Calculated properties

formula & space group & method & result \\
\hline
C12H10Br4Hg2N4 & P-1 & r2SCAN+rVV10 & per-atom electron population of the occupied Hg(5d) states 9.9; occupied Hg 5d band centre relative to the VBM -5.47 eV; per-atom electron population of the occupied C(2p) states 2.7; occupied C 2p band centre relative to the VBM -5.34 eV; per-atom electron population of the occupied N(2p) states 3.5; occupied N 2p band centre relative to the VBM -4.80 eV \\
Y₄Ir₃Ag & R3̄m, rhombohedral & r²SCAN & ⟨q_Bader⟩(Y) 1.67 e; ⟨q_Bader⟩(Ir) -1.93 e; ⟨q_Bader⟩(Ag) -0.88 e \\
CrMn₃Pd₁₂ & P4/mmm, tetragonal & r²SCAN & volume 14.8 Å³/atom \\
CaWBO₅ & C2/c, monoclinic & HSE & maximum absolute local magnetic moment on W (atomic-sphere integration) 0.41 μB \\